First-principles data

crystal & symmetry & case & theory & remark & result \\
\hline
α-AlF3(01-12) with one added AlF3 unit & - & ligand transfer F* + Zn(CH3)2 → CH3* + ZnF(CH3), which hands CH3 to the added Al atom (originally bonded to 5 F), 1.92 nm² cell & HSE06-D3(BJ)//r²SCAN+rVV10 & r2SCAN+rVV10 missed its lab check on barriers & barrier height measured from the adsorbed state 1.36 eV; energy of the transition state relative to the isolated reactants 0.44 eV; activation energy of the reverse reaction, measured from the adsorbed products 1.26 eV \\
SnO2 & #136 & cleavage on the (110) plane, rutile-type structure, cut between atomic planes 0.75 Å apart, with O outermost on both sides & r2SCAN & - & broken-bond density 9.3 per nm²; longitudinal elastic constant normal to the plane 417 GPa \\
Si2Cl6 on Co/Si-terminated CoSi(100) + 1.3 iPr-amd/nm² precoverage & - & 1.56 nm² cell, iPr-amd: N,N'-diisopropylacetamidinate & optB88-vdW//rev-vdW-DF2 & the same calculation in rev-vdW-DF2 missed its lab check on clean surfaces & E_ad (negative = bound) -1.56 eV \\
C dangling bond (backed by three C, a C on a Si site of the top layer) with Sb in place of the C near the interface of SiO2 on the polar faces of 4H-SiC (model 4) & - & 1.1 Å into the 4H-SiC from interface 1, the Si face, (0001), of 4H-SiC against SiO2 & HISS & one site in one model; one charge is only metastable; the same calculation in HSE06 missed its lab check & trap energy E_T − E_V for the +2/+1 transition, with E_V of 4H-SiC -0.70 eV \\
hydroxylated (010) face of beta-Ga2O3 bearing 5.8 terminal and 5.8 bridging OH groups per square nanometer & - & O atom (in C2H6GaO; bonded to C and Ga, and to Ga of the surface; accepting an H bond from O) of the adsorbed product of the step O-GaMe2* + N2O → O-GaMe(OMe)* + N2 (earlier: GaMe3 binds at O-H and loses Me as CH4), coverage 0.73 per nm² & r²SCAN ΔSCF on r²SCAN+rVV10 geometries & its lab check passed, but had no case like this; the product may have lower forms & O 1s binding energy (referenced to the vacuum level of the adsorbate-free surface, calibrated to one measured line) 537.10 eV; XPS chemical shift of O 1s from the substrate component 1.36 eV; initial-state term of ΔE_B(O 1s) relative to the substrate line 0.81 eV; final-state contribution to the O 1s core-level shift relative to the substrate peak 0.55 eV \\
Cu(111) clean surface & - & reaction CoCp(CO)2 → Co(C5H5)(CO)* + CO* (dissociative adsorption), 0.88 nm² cell & transition-state theory on rev-vdW-DF2//r²SCAN+rVV10 & r2SCAN+rVV10 missed its lab check on barriers; a structure isn't fully relaxed & log10 r (r in s⁻¹ per free site), from the gas phase at 1 Torr and 400 °C 4.5; log10 k_ads→TS (k in s⁻¹) at 100 °C 9.0; log10 k_ads→TS (k in s⁻¹) at 200 °C 9.8; log10 k_ads→TS (k in s⁻¹) at 300 °C 10.3; log10 k_ads→TS (k in s⁻¹) at 400 °C 10.7 \\
amorphous Ga-Zn oxide (Ga:Zn = 2:1) & - & H atom (neighbours Ga at 1.62 Å (which has 3 O), Zn at 1.88 Å (3 O); nearest O at 2.55 and 2.72 Å) at an O vacancy holding one H (charge 0; as H on metal; the missing O was bonded to 2 Ga and 1 Zn; nearest metals Ga at 1.7 Å, Ga at 1.9 Å, Zn at 2.0 Å, Zn at 3.1 Å and Ga at 3.3 Å) & LAK on r²SCAN geometries & not checked against measurements; a learned potential made the glass; it may ionize in a larger cell; this form is never the stable one in HSE06 & ¹H isotropic hyperfine coupling constant 98 MHz; ¹H hyperfine coupling tensor principal component (smallest in magnitude) 93.0 MHz; ¹H A-tensor principal value (middle by absolute value) 96.0 MHz; largest-magnitude principal value of the ¹H hyperfine tensor 104 MHz \\
Ti3AlC(001)–amorphous HfO2–Ti3AlC(001) junction & - & Hf atom (bonded to 5 O at 2.04 to 2.14 Å and 1 F at 2.28 Å; bonded to the added F; 2.9 Å into the amorphous HfO2 from the electrode's outer plane) at F on O's site (1.8 Å into the amorphous HfO2 from the electrode's outer plane) in a stack & PBEsol ΔSCF on r²SCAN geometries & atoms' shifts narrowly missed their lab check; one small model of the interface; the stack's own moments are left out; a final state screened by an electron from the metal, up to 1 eV under the poorly screened one; the oxide's binding energies are probably too high & Hf 4f binding energy relative to gas-phase HfF4 (solid referenced to the Fermi level, gas to the vacuum level) -8.15 eV \\
gas-phase abstraction Cu(CH3NC(CH3)NCH3) + OH → Cu(CH3NC(CH3)NCH2) + H2O & - & Me-amd: N,N'-dimethylacetamidinate & collision theory for hard spheres 5 Å across & not checked against measurements; no saddle was found, and the real rate may be far lower; the pair may be trapped as a complex & upper bound on log10 k_HPL at 100 °C (k in cm³/molecule/s) -9.2; upper bound on log10 k_HPL at 200 °C (k in cm³/molecule/s) -9.2; upper bound on log10 k_HPL at 300 °C (k in cm³/molecule/s) -9.2; upper bound on log10 k_HPL at 400 °C (k in cm³/molecule/s) -9.1 \\
reaction NH* + O* → OH* + N* on Al-terminated Ni2Al3(10-11) & - & - & harmonic transition-state theory on rev-vdW-DF2 & this method missed its lab check on barriers; a much lower path may exist & log10 of the forward rate constant in s⁻¹ at 200 °C, per site at unit coverages -5.8; log10 of the forward rate constant in s⁻¹ at 300 °C, per site at unit coverages -2.6; log10 of the forward rate constant in s⁻¹ at 400 °C, per site at unit coverages -0.2; log10 of the reverse rate coefficient in s⁻¹ per surface site at 300 °C, for unit coverages of the reacting species 0.0 \\
wurtzite AlN & #186 & titanium–beryllium complex (Ti_Al–Be_Al), in its lowest form at each charge & DD-r²SCAN & not checked against measurements & trap level E_t − E_v (0/−1) 4.47 eV; shift per unit pressure of the (0/-1) defect level measured from the valence band edge, E_T − E_V 16 meV/GPa; pressure derivative of the (0/-1) level depth below the conduction-band minimum 28 meV/GPa \\
single Au adatom at a triangular-microfacet step edge (B step) on the (0001) face of Re & - & - & transition-state theory on RPBE with r²SCAN+rVV10's prefactor & the same calculation in r2SCAN+rVV10 missed its lab check on barriers & on-terrace surface-diffusion hopping rate per path at 25 °C 4.6e+09 s⁻¹; on-terrace surface-diffusion hopping rate per path at 100 °C 1.4e+10 s⁻¹; on-terrace surface-diffusion hopping rate per path at 250 °C 5.3e+10 s⁻¹ \\